Computed values

When NbSe8TiV2 (Cmm2) is calculated with DFT (PBEsol), the ΔE_f is -0.69 eV per atom.
When Al2Se4Sr (Cccm) (lattice fixed to that of SrGa2Se4) is calculated with r2SCAN meta-GGA (remark: doubtful), the average electron effective mass is 0.23 m_0.
When c-boron nitride (ε_[111] = -1.5%, uniaxial) is calculated with DFT-LDA, the strain energy E_s is 4.226 meV atom⁻¹ and the σ (uniaxial, tension positive) is -15.89 GPa.
We ran PBE+D3(BJ) on AgAlCu5Sn (R3m) and found that its average volume per atom is 14.1 Å^3/atom.
We ran PET-OMat-S (machine-learned potential) on LuSe (Fm-3m) (on the lattice of LuS) (remark: without LO-TO splitting) and found that its ω_max(Γ) is 235 1/cm.
We ran DFT (PBE) on Fe2O14P4Sr (P-1) (ferromagnetically ordered) and found that its net magnetization is 0.48 μB/atom.
We ran PET-MAD-S 1.6 (machine-learned potential) on Cd5PbSe5Te (Cm) and found that its polycrystalline shear modulus in the Voigt-Reuss-Hill approximation is 7.18 GPa, its isotropic Young's modulus in the Voigt–Reuss–Hill (VRH) scheme is 20.10 GPa, its isotropic Poisson ratio (VRH) is 0.399, its longitudinal wave velocity of the polycrystalline aggregate is 2.719 km s⁻¹, its transverse wave speed c_T in a polycrystalline solid is 1.113 km s⁻¹ and its Debye temperature Θ_D from the average sound velocity is 119.6 K.
When Al5As6In (P3m1) is calculated with GW (G0W0@PBE), the calculated bandgap energy is 1.49 eV.